Within r2SCAN+rVV10, HfCl4 adsorbed on a full inhibitor layer of acetic acid (bound by AcOH → C2H3O2* + ½ H2; 7.6 per nm²) on bare Ru(0001) (1.57 nm² cell) is found to have a shortest distance from the molecule's Hf to an inhibitor's C of 3.86 Å, a height of the precursor's Hf above the undisturbed layer's top heavy atom of 3.8 Å and a net Bader charge of the adsorbed molecule of -0.02 e.
HfCl4 adsorbed on a full inhibitor layer of iodoethane (bound by EtI → C2H4* + I* + ½ H2; 2.7 per nm²) on clean W(110) surface (1.48 nm² supercell) was studied in r2SCAN+rVV10, where its shortest distance from the molecule's Hf to an inhibitor's C equals 3.34 Å, its height of the precursor's Hf above the undisturbed layer's top heavy atom equals 2.7 Å and its net Bader charge of the adsorbed molecule equals -0.05 e.